First-principles data

Q: What does r2SCAN+rVV10//rev-vdW-DF2 give for the conversion of adsorbed CH₃CH and adsorbed oxygen into adsorbed CH₂CH and adsorbed OH on Ir(100) (remark: the same calculation in rev-vdW-DF2 missed its lab check)?
A: The activation energy relative to the separately adsorbed reactants is 0.91 eV.

Task: estimate the optB88-vdW//rev-vdW-DF2 result for the reaction TiCpCl3* + Si* → TiCpCl2* + SiCl* on Si-terminated C54-TiSi2(111) precovered with 8.8 Si per nm² (slab cell with a surface area of 1.82 nm²) (remark: the same calculation in rev-vdW-DF2 missed its lab check on clean surfaces' barriers; the saddle has no imaginary mode on a rigid slab; the surface itself rearranges; the search may have missed a lower arrangement of the layer).
Answer: activation energy relative to the separately adsorbed reactants 1.22 eV

Q: What does rev-vdW-DF2 give for the reaction Ru(dmpd)2* + O* → Ru(CH3C(CH)CHC(CH2)CH3)(dmpd)* + OH* on Ru(0001) precovered with 7.5 O per nm² (1.59 nm² cell, dmpd: 2,4-dimethylpentadienyl) (remark: this method missed its lab check on clean surfaces' barriers)?
A: The activation energy relative to the separately adsorbed reactants is 1.08 eV.

Task: estimate the rev-vdW-DF2 result for the step in which adsorbed CoCl₂ and adsorbed SiI₃ react to give adsorbed CoCl and adsorbed SiClI₃ on Co/Si-terminated CoSi₂(110) (remark: this method missed its lab check; close to its periodic image, so may depend on the cell's size; only an estimate, as no saddle converged).
Answer: activation energy relative to the separately adsorbed reactants 0.88 eV

Task: estimate the RPBE//rev-vdW-DF2 result for the conversion of Al(CH₃)* + H* to Al* + CH₄* over the platinum (111) surface.
Answer: activation energy relative to the separately adsorbed reactants 1.58 eV

Q: What does r2SCAN+rVV10//rev-vdW-DF2 give for *Hf(NH)I + *H → *Hf(NH) + *HI on the mixed Hf/N-terminated HfN(100) surface (remark: the same calculation in rev-vdW-DF2 missed its lab check; freeing the products takes more than this barrier; probably too high; only an estimate, as no saddle converged; a reactant or product has no intact minimum)?
A: The activation energy relative to the separately adsorbed reactants is 3.66 eV.

Task: estimate the r2SCAN+rVV10//rev-vdW-DF2 result for the reaction H2* + Br* → HBr* + H* on Si-terminated ZrSi2(021) (axes c < a < b) (remark: the same calculation in rev-vdW-DF2 missed its lab check).
Answer: activation energy relative to the separately adsorbed reactants 1.42 eV

Q: What does optB88-vdW//rev-vdW-DF2 give for the surface reaction HfBr₄* + SiCl₃* → HfBr₃* + SiBrCl₃* on an Si-terminated (210) slab of HfSi (axes b < c < a) (remark: the same calculation in rev-vdW-DF2 missed its lab check; only an estimate, as no saddle converged; the top lies below the separated reactants or products)?
A: The activation energy relative to the separately adsorbed reactants is 1.65 eV.

Q: What does optB88-vdW//rev-vdW-DF2 give for ZrF₄* + AlI₃* → AlFI₃* + ZrF₃* on the Al-terminated (110) surface of D0₂₃ ZrAl₃ (remark: the same calculation in rev-vdW-DF2 missed its lab check; close to its periodic image, so may depend on the cell's size; further bonds break past the saddle; the top lies below the separated reactants or products)?
A: The activation energy relative to the separately adsorbed reactants is 1.30 eV.

Q: What does rev-vdW-DF2 give for the step in which adsorbed TiCl₄ and adsorbed SiI₃ react to give adsorbed TiCl₃ and adsorbed SiClI₃ on Si/Ti-terminated Ti₅Si₃(0001) (remark: this method missed its lab check; the program warned about an electronic state; close to its periodic image, so may depend on the cell's size; a much lower path may exist; the path's real top is probably higher; only an estimate, as no saddle converged)?
A: The activation energy relative to the separately adsorbed reactants is 2.34 eV.

Task: estimate the optB88-vdW//rev-vdW-DF2 result for SiH₄* + I* → SiH₃* + HI* on Si-terminated Mo₅Si₃(110) (remark: the same calculation in rev-vdW-DF2 missed its lab check; the barrier may be too low, as DFT didn't follow the whole path; a much lower path may exist).
Answer: activation energy relative to the separately adsorbed reactants 2.30 eV

Task: estimate the r2SCAN+rVV10//rev-vdW-DF2 result for the reaction Rh(cod)(Cp)* + O* → Rh(cod)* + cyclo[CH(O)CHCHCHCH]* on Rh(211) (cod: 1,5-cyclooctadiene) (remark: the same calculation in rev-vdW-DF2 missed its lab check; an adsorbate's ring lies on the surface, and has nearly left its metal; only an estimate, as no saddle converged; the slab's lower magnetic state isn't used).
Answer: activation energy relative to the separately adsorbed reactants 1.22 eV

Task: estimate the r2SCAN+rVV10//rev-vdW-DF2 result for the reaction of Al(CH₃CH(CH₂)CH₃)3* with RuCl₄* to form Al(CH₃CH(CH₂)CH₃)3Cl* and RuCl₃* on Al-terminated RuAl(100) (remark: the same calculation in rev-vdW-DF2 missed its lab check; a lower minimum lies just before the saddle; further bonds break past the saddle).
Answer: activation energy relative to the separately adsorbed reactants 0.39 eV

Q: What does RPBE//rev-vdW-DF2 give for the reaction MoCl5* + SiI3* → MoCl4* + SiClI3* on Mo/Si-terminated tetragonal MoSi2(110)?
A: The activation energy relative to the separately adsorbed reactants is 1.06 eV.

Task: estimate the RPBE//rev-vdW-DF2 result for the reaction Co(Me-amd)2* + O* → Co(Me-amd)* + CH3NC(CH3)(O)NCH3* on Co(0001) (Me-amd: N,N'-dimethylacetamidinate) (remark: the saddle has no imaginary mode on a rigid slab; the barrier may be too low, as DFT didn't follow the whole path; DFT didn't follow the whole path).
Answer: activation energy relative to the separately adsorbed reactants 2.14 eV

Task: estimate the rev-vdW-DF2 result for the reaction MoH2(EtCp)2* + H* → MoH(EtCp)2* + H2* on Mo(110) precovered with 9.1 H per nm² (slab cell with a surface area of 1.75 nm²) (remark: this method missed its lab check on clean surfaces' barriers; an adsorbate's ring lies on the surface, and has nearly left its metal; the barrier may be too high, as the path starts above the reactants' lowest state).
Answer: activation energy relative to the separately adsorbed reactants 2.45 eV

Task: estimate the RPBE//rev-vdW-DF2 result for the reaction Ni(tmeda)(C2H5)Cl* + H* → Ni(tmeda)Cl* + C2H6* on Al-terminated Ni2Al3(10-11) (tmeda: tetramethylethylenediamine) (remark: a bond is so stretched that an adsorbate may be little more than its pieces; a pose with a barely broken bond is lower).
Answer: activation energy relative to the separately adsorbed reactants 1.37 eV

Task: estimate the rev-vdW-DF2 result for the AlH₂* + CuI* → AlH₂I* + Cu* reaction on the θ phase of CuAl₂, (101) surface, Al/Cu-terminated (remark: this method missed its lab check).
Answer: activation energy relative to the separately adsorbed reactants 0.24 eV

Task: estimate the optB88-vdW//rev-vdW-DF2 result for TaI₅* + H* → TaI₄* + HI* at the Si-terminated (10-12) facet of TaSi₂ with 13.8 H per nm² already preadsorbed (slab cell with a surface area of 1.53 nm²) (remark: the same calculation in rev-vdW-DF2 missed its lab check on clean surfaces' barriers; the surface itself rearranges; the layer rearranges into a higher form than its reference, and a lower one may exist; only an estimate, as no saddle converged).
Answer: activation energy relative to the separately adsorbed reactants 1.95 eV

Task: estimate the rev-vdW-DF2 result for the reaction Al(CH₃)₃* + CuI* → Al(CH₃)₃I* + Cu* on Al/Cu-terminated η2-CuAl(001) (axes b < c < a) (remark: this method missed its lab check; further bonds break past the saddle).
Answer: activation energy relative to the separately adsorbed reactants 1.11 eV

Q: What does r2SCAN+rVV10//rev-vdW-DF2 give for the reaction Si2H6* + Cl* → SiH3SiH2* + HCl* on Ru/Si-terminated CsCl-type RuSi(110) precovered with 7.2 Cl per nm² (0.97 nm² cell) (remark: the same calculation in rev-vdW-DF2 missed its lab check on clean surfaces' barriers; the surface itself rearranges; the layer rearranges into a higher form than its reference, and a lower one may exist; the barrier may be far too high, as the path may not begin at the reactant's lowest pose)?
A: The activation energy relative to the separately adsorbed reactants is 1.60 eV.

Task: estimate the rev-vdW-DF2 result for the reaction MoCpN* + H* → MoN* + CpH* on Mo/N-terminated β-Mo2N(001) (remark: this method missed its lab check; only an estimate, as no saddle converged).
Answer: activation energy relative to the separately adsorbed reactants 2.71 eV

Task: estimate the optB88-vdW//rev-vdW-DF2 result for the reaction Ta(CH₃)₃Cl₂* + Al* → Ta(CH₃)₃Cl* + AlCl* on Al-terminated Al₃Ta(110) precovered with 17.2 Al per nm² (slab cell with a surface area of 1.4 nm²) (remark: the same calculation in rev-vdW-DF2 missed its lab check on clean surfaces' barriers; a lower path, on which other bonds change too, may exist).
Answer: activation energy relative to the separately adsorbed reactants 0.59 eV

Q: What does optB88-vdW//rev-vdW-DF2 give for the reaction NiCl2* + Si* → NiCl* + SiCl* on Ni/Si-terminated NiSi(010) (axes b < a < c) (remark: the same calculation in rev-vdW-DF2 missed its lab check; the barrier may be too low, as DFT didn't follow the whole path)?
A: The activation energy relative to the separately adsorbed reactants is 0.25 eV.